Calculated properties

r²SCAN run on monoclinic GaCdSbO5 [C2/c, no. 15] finished: m*_DOS (electrons) = 0.26 m0, 300 K effective density of conduction-band states NC = 3.4e+18 per cm³, splitting between the lowest and second-lowest conduction bands = 3.57 eV, effective mass of holes = 4.2 m0, hole density-of-states effective mass = 6.5 m0, effective density of states in the valence band at 300 K = 4.2e+20 per cm³